[PET-MAD-S 1.6 (machine-learned potential)] Rb2NbCl6 (#225), at the lattice parameters of Rb2NbBr6: bulk modulus B = 4 GPa
[PET-MAD-S 1.6 (machine-learned potential)] Ag4Bi (#12), at the lattice parameters of Ag4Sn (remark: doubtful): bulk modulus B = 96 GPa
[r²SCAN+D3(BJ)] ZnSb2Te (R3m): bulk modulus B = 35 GPa
[MACE-MPA-0 (machine-learned potential)] Ti2TaAlIr4Ru8 (Fmm2): bulk modulus B = 270 GPa